Calculations on In4Ca2SO7 (R3m, No. 160) with r2SCAN+D3(BJ)-ATM (remark: doubtful: it includes the strain energy of another functional's geometry) yield a mixing energy relative to CaIn2O4 and CaIn2S4 in the Fd-3m structure of 44.60 meV/atom.